orthorhombic rhodium silicide (RhSi) (space group Pnma), C bound to the Rh vacancy | r2SCAN+rVV10 on rescaled r2SCAN geometries (remark: not checked against measurements) | log10 of the vacancy concentration per host atom required to trap 50% of the C at 100 °C: -24.8 | log10 of the vacancy concentration per host atom required to trap 50% of the C at 400 °C: -13.9 | log10 of the vacancy concentration per host atom required to trap 50% of the C at 800 °C: -8.8
aqueous-phase Si–H bond breaking induced by F⁻ in the SiH(SiH3)(OH)–H cluster representing Si, 3 further explicit waters, etchant at 1 mol/L, associative path | ωB97M-V/SMD//B3LYP-D4 (remark: this method missed its lab check) | overall free-energy barrier ΔG‡ (25 °C, largest climb from the reactants or any earlier minimum): 84.9 kJ/mol | log10 of the Eyring rate constant per bond (s⁻¹) at 25 °C and 1 M etchant: -2.1 | Eyring log(k2/M⁻¹ s⁻¹) per bond at 25 °C and infinite dilution: -2.1
alpha-quartz SiO2, Hf–Sn complex (HfSi–SnSi), charge -1, spin 1/2, about C1 symmetry | DD-PBE0 on HSE06 geometries (remark: a lower, rearranged state exists) | total spin population on the Hf atoms: 0.00 electrons | total spin population on the O atoms: 0.51 electrons | total spin population on the Si atoms: 0.01 electrons | total spin population on the Sn atoms: 0.48 electrons
wurtzite BeO (space group P63mc), La on Be's site, charge +1 | HSE06 (partly with r2SCAN force constants) + T-matrix (remark: not checked against measurements; the defect's scattering is probably a little low; a charged defect's resonance can depend on the cell's size) | lowest resonant phonon-scattering frequency, sharp or broad, from the scattering phase shifts: 2.7 THz
atomic H adsorbed on Al-terminated Al3Ta(110) precovered with 9.3 C per nm², 1.4 nm² cell | rev-vdW-DF2 (remark: the surface itself rearranges; the layer rearranges into a lower form than its reference; the layer has a lower arrangement that the search missed; the search may have missed a lower arrangement of the layer; may include a further rebuilding of the surface) | ΔWF on adsorption: -0.11 eV | highest adsorbate normal-mode frequency (harmonic approximation): 1225 cm^-1
the reaction 2 NiCp2(g) + 3 Al(CH3)3(g) → Ni2Al3(s) + 69/14 CpH(g) + 61/14 CH4(g) | RPBE//rev-vdW-DF2 (remark: this method missed its lab check, putting depositions too far uphill) | reaction energy without zero-point or thermal corrections: -5.17 eV | reaction free energy ΔG(T = 200 °C, pi = 1 bar for each gas): -6.76 eV | reaction free energy ΔG(T = 300 °C, pi = 1 bar for each gas): -7.09 eV | reaction free energy ΔG(T = 400 °C, pi = 1 bar for each gas): -7.40 eV
(0001) surface of β-Si3N4 with NH2 and NH coverages of 6.0 and 6.0 nm⁻², O atom (in a molecule with no bond to the surface; bonded to H and O; donating an H bond to N; one of 2 alike) of intact adsorbed H2O2, coverage 0.67 per nm² | r2SCAN+rVV10 | O-H bond distance: 1.00 Å | bonded O–O distance: 1.46 Å | r(H···N) as hydrogen-bond donor: 1.73 Å | vertical distance above the highest heavy atom of the adsorbate-free surface: 1.6 Å
amorphous 2:3:1 indium-gallium-zinc oxide, O atom (bonded to 1 In and 2 Ga; 3.28 Å from the defect) at interstitial H (charge -1; as H on metal; nearest metals In at 1.8 Å, Ga at 1.9 Å, In at 2.5 Å, Zn at 2.6 Å and In at 3.2 Å) | LAK on r2SCAN geometries (remark: such values missed their lab check; a learned potential made the glass; usually not the lowest form at this charge) | C_Q(¹⁷O): 4.58 MHz